DFT results

harmonic transition-state theory on RPBE//rev-vdW-DF2 predicts that SiCl3CH3* → CH3* + SiCl3* on the Si-terminated (10-11) surface of hexagonal MoSi2 has a log10 of the reverse rate coefficient in s⁻¹ per surface site at 300 °C, for unit coverages of the reacting species of -5.6 and a common logarithm of the reaction probability per molecule striking the surface from the gas at 300 °C of -25.0. harmonic transition-state theory on rev-vdW-DF2 predicts that the step N2H4* + Br* → NH2NH* + HBr* on Mo(110) with a preadsorbed Br coverage of 5.3 nm⁻² (supercell area of 1.12 nm²) (remark: this method missed its lab check on clean surfaces' barriers; the layer rearranges into a higher form than its reference, and a lower one may exist) has a log10 of the reverse rate coefficient in s⁻¹ per surface site at 300 °C, for unit coverages of the reacting species of 6.6. harmonic transition-state theory on RPBE//rev-vdW-DF2 gives CO2(ads) → CO(ads) + O(ads) on the Ru(0001) surface a log10 of the reverse rate coefficient in s⁻¹ per surface site at 300 °C, for unit coverages of the reacting species of -1.8 and a common logarithm of the reaction probability per molecule striking the surface from the gas at 300 °C of -7.4. harmonic transition-state theory on optB88-vdW//rev-vdW-DF2 predicts that the reaction Ti(CH3)Cl3* + SiH3* → Ti(CH3)Cl2* + SiH3Cl* on Si-terminated C49-TiSi2(021) (axes a < c < b) (remark: the same calculation in rev-vdW-DF2 missed its lab check on barriers; the surface itself rearranges; the barrier may be too low, as DFT didn't follow the whole path; DFT didn't follow the whole path) has a log10 of the reverse rate coefficient in s⁻¹ per surface site at 300 °C, for unit coverages of the reacting species of 1.5. harmonic transition-state theory on RPBE//rev-vdW-DF2 predicts that the reaction C2H6* → 2 CH3* on Rh(211) has a log10 of the reverse rate coefficient in s⁻¹ per surface site at 300 °C, for unit coverages of the reacting species of -2.3 and a common logarithm of the reaction probability per molecule striking the surface from the gas at 300 °C of -17.7.